crystal & space group & case & theory & remark & result \\
\hline
half-Heusler PtTiGe & No. 216 & sheared by +3.6% between the [001] and [110] axes & SCAN+rVV10 & - & hole effective mass (harmonic mean over directions) 0.597 m_e; elastic strain energy 5.905 meV/atom; shear component of the stress tensor 3.357 GPa \\
hexagonal SnTi₂ & No. 194 & - & LAK & - & D(E) averaged from about 0.2 eV below to about 0.2 eV above EF 0.421 states/eV per atom \\
cubic PbCsBr₃ & - & - & LDA (VWN) & - & calculated band gap 1.53 eV \\
monoclinic Pt₂S₂SeTe & No. 8 & - & rev-vdW-DF2 & - & E_form -0.40 eV/atom \\
trigonal Mn₂GeI₆ & No. 162 & - & rev-vdW-DF2 & - & GH 10.17 GPa; aggregate Young's modulus Y (VRH) 25.79 GPa; elastic stiffness constant C11 46.24 GPa; elastic stiffness constant C12 13.73 GPa; elastic stiffness constant C13 8.30 GPa; elastic stiffness constant C33 23.68 GPa \\
monoclinic Fe₂Y₄Cd₃ & No. 10 & opposite spins on successive (010) layers & SCAN+rVV10 & doubtful: it includes the strain energy of another functional's geometry & energy relative to the ferromagnetically initialized state 145.5 meV per Fe atom \\
orthorhombic TaW₃S₆Te₂ & No. 44 & - & HSE06+D3(BJ) & - & V/N 18.7 A^3/atom \\
orthorhombic SnCaS₂ & No. 74 & - & PBEsol & - & V/N 23.4 A^3/atom \\
orthorhombic Mg₂BeSeTe₂ & No. 44 & (010)-plane biaxial strain: -2.4% & PBEsol+SOC & - & calculated smallest direct gap 1.338 eV \\
triclinic C₁₈H₁₆Cl₂N₄O₂Te₂ & No. 2 & - & rVV10 & - & electron band mass 1.66 m_e \\
tetragonal CrLuO₄ & No. 141 & spin-restricted & r2SCAN & - & D(E) averaged from about 0.4 eV below to about 0.4 eV above EF 0.780 states/eV per atom; total energy with respect to the ferromagnetically initialized calculation 378.6 meV per Cr atom \\
Mg2InSbO6 & R3 & - & HSE06 & doubtful & hole effective mass (harmonic mean over directions) 2.963 m_e \\
monoclinic Pt₂SnV₂S₁₀ & No. 8 & - & PBEsol+DMFT & - & largest persistent d-electron local moment in the paramagnet 0.982 μ_B; largest instantaneous d-shell magnetic moment 1.977 μ_B; quasiparticle mass renormalization 1.717 \\
monoclinic Pb₃Ge₅Se₂Te₆ & No. 8 & ε_[100] = -0.5%, uniaxial & PBEsol & - & V/N 27.5 A^3/atom \\
rhombohedral Tl₂Pt₃SeS & No. 160 & - & r2SCAN & doubtful: it relaxed to a cell whose proportions differ from the given one's by over 8%; without LO-TO splitting & highest optical phonon frequency at Γ 335 cm⁻¹ \\
tetragonal ZrAl₂PbO₆ & No. 123 & - & MACE-MPA-0 (machine-learned potential) & - & E_form -2.61 eV/atom \\